Calculated properties

RPBE run on monoclinic Fe3Pd8 in C2/m, (3 1 -2)-oriented surface, slab: large finished: O adsorption energy (RPBE) = 0.295 eV
DFT-r2SCAN run on rhombohedral YMo6Se8 in R-3, (11-20)-oriented surface finished: surface energy per unit area = 0.4 J m-2
r2SCAN+rVV10 run on tetragonal Hg3BeSe4 in I-42m, Ag in an interstitial position (Ag_{i}) (remark: may include the filling of a band) finished: interstitial silver binding energy = -1.40 eV
DFT-r2SCAN run on orthorhombic Hf11TiO12N8 in Pmm2 finished: theoretical density = 8.74 g/cc, energy relative to the most stable decomposition products = 58 meV atom⁻¹, atomization energy per atom = 7.51 eV/atom
DFT-HSE06 run on Ag2CO3 in P31c finished: magnetic moment per atom = 0.0 μ_B/atom
r2SCAN+rVV10 run on orthorhombic Y5In2O2 in Imma, (0 0 1)-oriented surface finished: electron work function = 3.2 eV
RPBE run on orthorhombic Zr6O2N in Pnnm, (0 1 1)-oriented surface finished: H adsorption energy (RPBE) = -0.832 eV
DFT-r2SCAN run on cubic ZrNi4In in F-43m, (1 0 0)-oriented surface finished: surface energy per unit area = 1.9 J m-2
G₀W₀@r2SCAN run on monoclinic Ca11Al14O32 in C2 finished: computed minimum direct band gap (G0W0+SOC) = 6.15 eV, computed direct QP gap minus fundamental QP gap (G_0W_0, SOC included) = 0.00 eV
DFT-HSE06 run on tetragonal RbGaTe2 in I4/mcm finished: formation energy = -0.8 eV/atom
DFT (LDA) run on orthorhombic ThWSi2 in Pnma, (1 1 2)-oriented surface finished: electron work function = 4.3 eV
r2SCAN+rVV10 run on CrZrTe4 in P2/m finished: cell volume per atom = 29 Å^3/atom